Ag4OSe (space group P4mm) by SCAN+rVV10 → atomic volume 20 Å³ per atom